First-principles data

* tetragonal ZrGeSb(001) surface (P4/nmm): r²SCAN surface formation energy 0.85 J/m²
* Ca2Mg12Pt7 (P-6), (12-31) surface: r²SCAN surface formation energy 1.01 J/m²
* tetragonal Cd2OS (I-42d): DD-r2SCANH with spin-orbit coupling minimum direct energy gap less the fundamental gap with the dielectric-dependent hybrid DD-r²SCANH 0.00 eV
* monoclinic La6Pt2N(011) surface (P21/c): r²SCAN vacuum work function 2.93 eV
* monoclinic Ag2CdSnTe3S (Cm): HSE06 with spin-orbit coupling where it matters, at 300 K hole density-of-states effective mass (HSE06) 0.41 m_e
* hexagonal BaPt5 (P6/mmm), Va_Pt (q = 0) center: r²SCAN change in net spin moment caused by a single vacancy 0.00 μB
* Sr2Fe2O5 (Fmmm): r2SCAN+U maximum local moment m_max 3.87 μB, magnetic polarization J 0.00 T, energy by which FM order is favored over the best competing order -185 meV per magnetic atom; vs experiment: Sr2Fe2O5 (Pnma): ordered moment = 4.5 μB (for Fe, 77 K)
* rhombohedral Cs2GeTe3O12(0001) surface (R-3m): r²SCAN (remark: may be polar) surface formation energy 1.09 J/m²
* Y2NiAlGe5 (Amm2), (104) surface, no spin: r²SCAN surface formation energy 1.19 J/m²
* Sc3InN2 (P63/mmc), (10-12) surface: r2SCAN+rVV10 surface formation energy 1.72 J/m²
* rhombohedral ZnGeF6 (R-3): r²SCAN shear modulus 35 GPa, elastic modulus 79 GPa
* monoclinic W2O5 (P2/m): r²SCAN magnetic polarization J 0.00 T, absolute value of the spin polarization at E_F 0.00 %
* monoclinic Na2LaCu2Te4 (C2/m), without spin polarization: r2SCAN+rVV10 formation enthalpy -0.89 eV atom⁻¹
* rhombohedral Dy2SeS(01-18) surface (R3m): r2SCAN+rVV10 surface formation energy 1.22 J/m²
* monoclinic Sr8Mn3N8 (C2/m): r2SCAN+U K_0 63 GPa
* tetragonal HfTaPd6 (P4/mmm): r²SCAN cell volume per atom 15.5 A^3/atom